DFT results

cubic SnSi₃Ge₄ in P-43m, neutral silicon interstitial, simulation box of 32 atoms by r2SCAN meta-GGA → displacement d_max of the most displaced host atom 0.136 angstrom
monoclinic SrZrNb₂O₈ in C2, neutral oxygen-site vacancy (site 3 of 4), simulation box of 24 atoms by DFT (PBE) → displacement d_max of the most displaced host atom 0.394 angstrom
KLaTi2O6 in Amm2, neutral O vacancy (site 3 of 3), 30-atom cell by DFT (PBE) → displacement d_max of the most displaced host atom 0.218 angstrom
monoclinic SiGe₅N₈ in Pm, neutral interstitial copper atom, simulation box of 28 atoms by DFT (PBEsol) → displacement d_max of the most displaced host atom 0.477 angstrom
tetragonal titanium(III) nitride in I4/mmm, neutral nitrogen interstitial, 32-atom supercell at -4.5% (001) epitaxial strain by DFT-LDA → displacement d_max of the most displaced host atom 0.623 angstrom
face-centered cubic platinum, neutral interstitial oxygen atom, simulation box of 27 atoms by DFT (PBEsol) → displacement d_max of the most displaced host atom 0.240 angstrom
trigonal K₂PdC₂ in P-3m1, neutral interstitial hydrogen atom, simulation box of 30 atoms by DFT (PBE) → displacement d_max of the most displaced host atom 0.229 angstrom
trigonal GaAl₅Sb₆ in P3m1, neutral aluminum interstitial, simulation box of 48 atoms by DFT-LDA → displacement d_max of the most displaced host atom 2.504 angstrom